DFT results

Task: estimate the rev-vdW-DF2 result for Bi2Ga3SbSe6Te3 (P31m) (remark: doubtful: the cell and its end members may not have kept one structure).
Answer: enthalpy of mixing ΔH_mix from the P3m1 end members GaSbSe2Te and GaBiSe2Te -0.416 meV/atom